Compound; Symmetry; System; Theory; Result
rhombohedral HgBe3S3Se; No. 160; +1% axial strain in the [11-20] direction; vdW-DF2; "energy relative to the unstrained cell 0.452 meV/atom; uniaxial stress, positive in tension 0.810 GPa"
trigonal LaY2LuO6; No. 156; (0001) plane strained biaxially by -1.5%, remaining dimensions unchanged; MACE-MPA-0 (machine-learned potential); "energy relative to the unstrained cell 7.375 meV/atom; mean in-plane stress, positive in tension -5.772 GPa"
rhombohedral BaSrAsI; No. 160; biaxially strained by -1.6% in the (11-20) plane; r2SCAN; "energy relative to the unstrained cell 3.503 meV/atom; mean in-plane stress, positive in tension -0.918 GPa"
rhombohedral ordered Sr0.5Ca0.5O; No. 166; biaxially strained by -3% in the (11-20) plane; PBEsol; "energy relative to the unstrained cell 19.73 meV/atom; mean in-plane stress, positive in tension -6.979 GPa"